Calculated properties

formula & symmetry & functional & DOS within ~0.2 eV of E$_F$ [states/eV per atom] & average Fermi velocity [10⁵ m/s] & electron spin polarization in an energy window around E$_F$ [%] & largest single-site spin moment (m$_{max}$) [Bohr magnetons] \\
\hline
MnFePBr & Pmm2, no. 25 & DFT-LDA & 0.716 & 2.646 & 32.28 & 2.529 \\